DFT results

SCAN+rVV10 predicts that rhombohedral Sr3CaHf4Sb8 in R-3m has a density of states within about 0.4 eV of the Fermi level of 0.216 states/eV per atom.
optPBE-vdW gives orthorhombic Nb3HfV2GeSi2 in Amm2 a density of states within about 0.4 eV of the Fermi level of 0.813 states/eV per atom, a spin polarisation near the Fermi level of 7.07 % and a largest spin moment on one atom of 0.719 μB.
vdW-DF2 gives an iridium atom occupying a rhodium lattice site in cubic NbRhCu4 in F-43m (on 1 of 4 sublattice sites) a density of states within about 0.4 eV of the Fermi level of 0.378 states/eV per atom.
OFR2 gives a neutral Al-on-Ir antisite in Ti3Ir2NiInAl2 in Amm2 (27-atom cell) a density of states within about 0.4 eV of the Fermi level of 0.466 states/eV per atom.
r²SCAN+D3(BJ) gives a scandium atom occupying a niobium lattice site in 1T-niobium(IV) selenide (with 11.1% scandium) a density of states within about 0.4 eV of the Fermi level of 0.501 states/eV per atom.
vdW-DF2 predicts that monoclinic Sr2CaPt8Pd in C2/m has a density of states within about 0.4 eV of the Fermi level of 0.613 states/eV per atom.
GGA-PBEsol predicts that a neutral missing phosphorus atom (5-fold site) in orthorhombic La3Cu4P4 in Immm (supercell of 33 atoms) has a density of states within about 0.4 eV of the Fermi level of 0.412 states/eV per atom.
vdW-DF-C09 gives Co2Pt2Cu5 in Imm2 a density of states within about 0.4 eV of the Fermi level of 0.849 states/eV per atom, a spin polarisation near the Fermi level of -61.06 % and a largest spin moment on one atom of 1.762 μB.